Computed values

compound & space group & case & functional & remark & result \\
\hline
InGaZnO4 & P2/m & Li on Zn's site, with its cations ordered, in its lowest form at each charge & HSEsol & not checked against measurements & trap level E$_t$ − E$_v$ (0/+) 0.12 eV; pressure coefficient of the energy separation from the VBM up to the (+1/0) level -17 meV/GPa; pressure coefficient of the energy separation from the (+1/0) level up to the CBM 40 meV/GPa \\
amorphous SiO$_2$ with 4.1 OH/nm² & - & methoxo(methyl)bis(methylcyclopentadienyl)hafnium adsorbed on a full inhibitor layer of bis(dimethylamino)dimethylsilane (bound by SiMe2(NMe2)2 + H* → SiC4H12N* + C2H7N; 2.1 per nm²), 1.45 nm² cell & optB88-vdW//r²SCAN+rVV10 & not checked against measurements; one patch of a glass that a learned potential made; the slab has a lower form & ΔE$_{ads}$ for the molecularly adsorbed state (negative = stable) -1.28 eV \\